DFT results

At the r2SCAN meta-GGA level, V2TcCo3Si2 (space group Pn-3m) (temperature: 300) shows a four-phonon contribution to the total scattering rate of heat-carrying phonons at 300 K (BTE, r2SCAN) of 5.7 % and a r2SCAN BTE mean free path Λ$_{50}$ at 50% thermal conductivity accumulation at 300 K of 34.7 nm. At the r2SCAN meta-GGA level, Ni2CoS6 (space group Pbca) (temperature: 300) shows a four-phonon contribution to the total scattering rate of heat-carrying phonons at 300 K (BTE, r2SCAN) of 6.0 % and a r2SCAN BTE mean free path Λ$_{50}$ at 50% thermal conductivity accumulation at 300 K of 33.5 nm.